Computed values

| Crystal | Space group | Case | Method | Remark | Result |
|---|---|---|---|---|---|
| hafnium zirconate (HfZrO4) | Pc | C at the O position adjacent to Al at the Zr position, polar orthorhombic phase, Hf and Zr in alternate (001) planes, charge 0, spin 1/2, on the O site with 1 Hf and 2 Zr at a mean 2.11 Å, about C1 symmetry, nucleus: Al with 3 O at 1.77 to 1.85 Å and 1 C at 1.94 Å, part of the defect, 1.94 Å from the atom with the most spin | HSE | - | quadrupole coupling eQVzz/h of ²⁷Al -19.0 MHz; field-gradient asymmetry η 0.61; net spin on the atom (in its Voronoi cell) 0.012 electrons; net s spin on the atom (in its PAW sphere) -0.005 electrons; net p spin on the atom (in its PAW sphere) -0.001 electrons; net d spin on the atom (in its PAW sphere) 0.005 electrons |
| Pca2₁ HfO2 with La on 6.25% and Ta on 6.25% of the cation sites | - | in-plane cell vectors of the polar phase's (001) plane scaled by +2% biaxial strain, own orientation of lowest energy, one special quasi-random Hf28La2Ta2O64 cell | DFT-LDA | not checked against measurements | energy relative to the polar Pca21 film -10.1 meV per formula unit |
| bilayer of GaSe-type GaInS2 (S-Ga-In-S from the bottom) on ZrS2 in AbC AccA stacking | - | bottom-up stacking notation, uppercase anions, strained into a commensurate 1×1 cell | rev-vdW-DF2 | not checked against measurements | interlayer spacing between the facing atomic planes 3.013 Å; electrostatic potential step (vacuum above minus below) -356.4 mV; interlayer shear mode of rigid layers 17.2 cm-1; interlayer breathing mode of rigid layers 35.2 cm-1 |
| cubic yttrium(III) oxide | - | Ti at the Y position, charge +2, spin 1/2, on the Y site with 6 O at a mean 2.28 Å, about C1 symmetry, nucleus: O with 3 Y at 2.25 to 2.36 Å, with the most spin | DD-PBE0 on HSE06 geometries | - | isotropic ¹⁷O hyperfine coupling a -42.3 MHz; axial ¹⁷O hyperfine coupling b (A∥ = a + 2b) -123 MHz; quadrupole coupling eQVzz/h of ¹⁷O -15.1 MHz; net spin on the atom (in its Voronoi cell) 0.832 electrons |